We ran r2SCAN+rVV10 on the reaction Si2H6(g) → SiH3* + SiH3* (dissociative adsorption; SiH3 goes to the Ge atom and SiH3 to the Si atom) at the two atoms of one dimer (bare Ge and bare Si) on otherwise H-saturated Ge(001)(2×1) (2.56 nm² supercell) and found that its zero-point energy correction to the activation energy from the adsorbed state is -0.06 eV, its ZPE contribution to the saddle-point energy relative to the separated reactants is -0.04 eV, its zero-point vibrational energy (ZPVE) correction to the adsorption energy of the reactant before it reacts is 0.02 eV and its ΔZPE of reaction (separated reactants → product) is 0.04 eV.